Calculated properties

methylated a-SiO2 slab modeling SiOCH, bearing 2.8 Si-CH3 groups and 1.4 OH groups per nm², reaction C-H* + RuO4 → C-(RuO4·H)* at a full inhibitor layer of butanoic acid (bound by nPrCOOH + OH* → C4H7O2* + H2O; 0.7 per nm²), at a gas pressure of 10 Pa, in a 1.45 nm² simulation cell
functional: transition-state theory on HSE06-D3(BJ)//r2SCAN+rVV10
remark: not checked against measurements; one patch of a glass that a learned potential made; the slab may have a lower form; with estimated vibrations
log10 of the rate constant of the reaction from the adsorbed state in s⁻¹ (250 °C): 1.6